Compound & Space group & Case & Functional & Remark & Result \\
\hline
SiCl2OC(CH3)(CHC(CH3)(O))* → acac* + SiCl2* on Co/Si-terminated CoSi(100) & - & acac: acetylacetonate & rev-vdW-DF2 & this method missed its lab check & activation barrier from the adsorbed reactant 0.65 eV \\
dissociation of adsorbed Pt(CH2) into adsorbed Pt and CH2 on the Si-terminated (011) surface of PtSi (lattice parameters b < a < c) & - & - & rev-vdW-DF2 & this method missed its lab check; the saddle has no imaginary mode on a rigid slab & activation barrier from the adsorbed reactant 0.51 eV \\
bare RuAl(110) surface & - & surface Ru atom (bonded to 6 Al and 4 Ru, and to Si and I of the adsorbate; 0.2 Å above the adsorbate-free surface's top heavy atom) beside reacted SiH2I2 (split into SiH (on Ru), H (on Ru), I (on Ru) and I (on Al and Ru)), coverage 1.00 per nm² & RPBE ΔSCF on r²SCAN+rVV10 geometries & its lab check passed, but had no case like this; its calibration, in a metal, may not carry over; other products may be lower & core-level Ru 3d5/2 binding energy (from the Fermi level, calibrated to one measured line) 279.11 eV \\
the reaction Al(CH3CH(CH2)CH3)(N(CH3)2)* → Al(CH3CH(CH2)CH3)* + N(CH3)2* on Al-terminated Al3Ta(110) & - & - & RPBE//rev-vdW-DF2 & - & activation barrier from the adsorbed reactant 0.90 eV \\
otherwise H-passivated Si(110) surface & - & reaction SiHCl3(g) → SiCl3* + H* (dissociative adsorption) at two bonded surface atoms (bare Si and bare Si), 1.25 nm² cell & transition-state theory on HSE06-D3(BJ)//r²SCAN+rVV10 with a CCSD(T) cluster correction & r2SCAN+rVV10 missed its lab check on barriers & log10 of the rate of crossing the barrier in s⁻¹ (from the gas at 1 Torr, per free site, 400 °C) -1.5; log10 of the rate of crossing the barrier in s⁻¹ (from the gas at 1 Torr, per free site, 600 °C) -0.9; log10 of the rate of crossing the barrier in s⁻¹ (from the gas at 1 Torr, per free site, 800 °C) -0.4; log10 of the rate of crossing the barrier in s⁻¹ (from the gas at 1 Torr, per free site, 1000 °C) -0.1; log10 of the rate constant of crossing the barrier in s⁻¹ (from the adsorbed state, 400 °C) 6.4; log10 of the rate constant of crossing the barrier in s⁻¹ (from the adsorbed state, 600 °C) 7.6 \\
gas-phase reaction SbI → Sb + I & - & - & r²SCAN-D4//PBE0-D3(BJ) & - & bond dissociation enthalpy at 298 K 211.3 kJ/mol \\
reactant complex of the gas-phase reaction MoO2Br2 + Si(NH2)(OSiH3)3 → MoO2(NHSi(OSiH3)3)Br + HBr & - & singlet; second reactant: a molecular model of an amino group on oxide; surface modeled: silicon oxynitride & ωB97X-D3(BJ) & - & H-Br distance (bond that the reaction forms) 2.77 Å; H-Br Mayer bond order (bond that the reaction forms) 0.00 \\
tetragonal P42/nmc ZrO2 with Cr substituting 12.5% of the cation sites and charge-compensating vacancies on 3.12% of the O sites & - & stress-free, one quasi-random Zr28Cr4O62 cell & r²SCAN+rVV10 & the tetragonal cell is distorted, and is tetragonal only on average & density 5.896 g/cm³; effective polar phonon frequency 290 cm-1 \\
gas-phase ligand exchange between AlF3 and SiH2I2 to form AlF2I and SiH2FI & - & - & PW6B95-D3(BJ)//ωB97X-D3(BJ) & not checked against measurements & activation enthalpy at 298 K (from separated reactants, singlet path) -15.5 kJ/mol \\
pristine Cu(111) & - & reaction [C4H9S]* + Hf(OtBu)4 → OtBu* + [C4H9S]Hf(OtBu)3* (Hf(OtBu)4 = tetrakis(tert-butoxo)hafnium) at a full inhibitor layer of butanethiol (bound by BuSH → C4H9S* + ½ H2; 6.1 per nm²), less one molecule per cell,, 1.48 nm² cell & r²SCAN+rVV10 & not checked against measurements; a higher saddle may lie on the way; a surface atom is drawn up, over an unknown barrier; an inhibitor lifts off the surface, over an unknown barrier; an unconfirmed saddle & transition-state energy (relative to the separated reactants) 2.39 eV; activation barrier (from the adsorbed state) 3.27 eV \\
amorphous In-Ga oxide (In:Ga = 3:1) & - & In atom (bonded to 6 O; 3.21 Å from the defect) at interstitial H (charge -1; as a hydroxyl; nearest metals Ga at 2.5 Å, Ga at 2.5 Å, In at 2.5 Å, In at 2.6 Å and In at 2.7 Å) & r2SCAN meta-GGA & such values missed their lab check, which had only other elements; a learned potential made the glass; metals trap two of the electrons, and in HSE06 such forms are almost never as stable as charge +1 & quadrupole coupling C_Q of ¹¹⁵In 233 MHz; field-gradient asymmetry η 0.82 \\
SiH2Br* → SiHBr* + H* on the Si-terminated NbSi2(10-12) surface & - & - & RPBE//rev-vdW-DF2 & further bonds break past the saddle & activation barrier from the adsorbed reactant 0.04 eV \\
PZT 50/50 & R3m & Sb(Pb), on the 3a site with 9 O neighbours at a mean 2.77 Å & r²SCAN with HSE06 band edges & a further charge may be stable; this method missed its lab check & highest stable charge 3 e; lowest stable charge 1 e \\
ZrO2 (Pca2₁) & - & (001) film at -2% biaxial strain, uniform polarization reversal with the polar and spacer layers swapping roles & HSE06 on r²SCAN+rVV10 geometries & - & computed band gap (at the transition state) 5.85 eV \\
InP (F-43m) with Sn on 3.12% of the In sites (6.1×10²⁰ cm⁻³) & - & periodic array of neutral dopants, at the undoped r2SCAN+rVV10 lattice, no spin-orbit coupling & TASK on r²SCAN geometries & not checked against measurements; its carriers are neither clearly free nor bound & shift of the valence band edge on doping (aligned at the host's cores) -0.027 eV; spectral weight kept by the valence band edge 100 %; share of the valence band edge on Sn 0.5 %; spin splitting of the valence band edge (minority minus majority) 0.014 eV \\
wurtzite GaN with Mg on 8.33% of the cation sites and Hf on 8.33% of the cation sites & - & (0001) film at -2% biaxial strain, one quasi-random Ga40Mg4Hf4N48 cell & r²SCAN+rVV10 & not checked against measurements & longitudinal sound speed along c at open circuit 7.58 km/s \\